First-principles data

Q: What does r²SCAN+rVV10 give for a free-standing (111) film of 10 cation layers cut from polar orthorhombic (Pca21) HfO2 (polar axis c, bare) (remark: not checked against measurements)?
A: The polar displacement at the film center normalized to the bulk value (along the bulk polar direction) is 75 %, the magnitude of the cation off-centring relative to the anions, parallel to the surface, at the centre of the film is 0.219 Å and the relative cation–anion displacement at the centre of the film (positive for cations shifted towards the positive surface) is 0.063 Å.